Computed values

| formula | symmetry | method | ε_∞ (AMSET input) |
|---|---|---|---|
| In3GaP4 | P-43m | perturbation theory (r²SCAN) | 9.7 |